Simulation summary

r²SCAN+rVV10 gives Mo₂CoCu (space group Pmm2, no. 25) a formation enthalpy of 0.2 eV atom⁻¹.
GGA-PBEsol predicts that Sc₄Co₃Ga (space group P4/mmm, no. 123) has a formation enthalpy of -0.4 eV atom⁻¹.
r²SCAN+SOC gives zeta-Nb₄C₃ (remark: doubtful: it includes the strain energy of another functional's geometry) a formation enthalpy of -0.7 eV atom⁻¹.
GGA-PBEsol predicts that ordered Ta₀.₅Nb₀.₅RuCoPt (space group Pmmm, no. 47) (1:1 superlattice) has a formation enthalpy of -0.4 eV atom⁻¹.
optPBE-vdW predicts that V5Cr (space group Cmmm) (remark: doubtful: it includes the strain energy of another functional's geometry) has a formation enthalpy of 0.0 eV atom⁻¹.
MS-B86bl gives AlSe (space group Fm3̄m, no. 225) a formation enthalpy of -0.3 eV atom⁻¹.
HSE06 hybrid DFT gives ordered InAs₀.₅P₀.₅ (space group P4/mmm, no. 123) (1:1 superlattice) (remark: doubtful: it includes the strain energy of another functional's geometry) a formation enthalpy of 0.0 eV atom⁻¹.
HSE06 hybrid DFT gives ordered ScAs₀.₅Sb₀.₅ (space group R3̄m, no. 166) (remark: doubtful: it includes the strain energy of another functional's geometry) a formation enthalpy of -1.4 eV atom⁻¹.